{"compound": "the gas-phase protolysis Ga(CH3)3 + CH3C(O)OH → Ga(CH3C(O)O)(CH3)2 + CH4", "method": "ωB97X-D3(BJ)", "Ga-O distance (new bond in the first product) [Å]": 2.04, "Ga-O Mayer bond order (new bond in the first product)": 1.01, "Hirshfeld charge on the Ga in the first product [e]": 0.53, "H-C distance (new bond in the second product) [Å]": 1.10, "H-C Mayer bond order (new bond in the second product)": 1.00}
{"compound": "second transition state for Ga–O bond cleavage in GaCl2(H2O)-OGa(OH)2(H2O) (Ga2O3 cluster model) by HCl in aqueous solution", "system": "3 further explicit waters, etchant at 1 mol/L, its parts already together, a path on which the metal first binds the new group; at this point: Ga-O breaks", "method": "B3LYP-D4/C-PCM", "Ga-O distance (bond to the leaving group) [Å]": 2.782, "magnitude of the imaginary frequency [cm-1]": 67}
{"compound": "second transition state for Ga–O bond cleavage in GaCl2(H2O)-OGa(OH)2(H2O) (Ga2O3 cluster model) by HF in aqueous solution", "system": "3 further explicit waters, etchant at 1 mol/L, a path on which the metal first binds the new group; at this point: Ga-O breaks", "method": "B3LYP-D4/C-PCM", "Ga-O distance (bond to the leaving group) [Å]": 2.908, "magnitude of the imaginary frequency [cm-1]": 63}
{"compound": "the second intermediate in the aqueous cleavage of the Ga-O bond of GaCl2(H2O)-OGa(OH)2(H2O) (a cluster model of Ga2O3) by HF2⁻", "system": "3 further explicit waters, etchant at 1 mol/L, a path on which the metal first binds the new group; at this point: with the bond whole and a new group other than water on the metal", "method": "B3LYP-D4/C-PCM", "Ga-O distance (bond to the leaving group) [Å]": 2.043}